We ran HISS on an O vacancy with added N near the interface of amorphous HfO2 on amorphous Al2O3 (0.1 Å into the amorphous Al2O3 from interface 1) (remark: one site in one model; the defect moves or rebonds away from this site; a lower structure may be missing; includes a wider rearrangement of the stack; not checked against measurements) and found that its passivation reaction energy (negative if exothermic) exchanging atoms with N2 molecules (Fermi level at mid-gap of amorphous HfO2) is 2.59 eV and its passivation reaction energy (negative if exothermic) from NH3, releasing 3/2 H2 (Fermi level at mid-gap of amorphous HfO2) is 3.81 eV.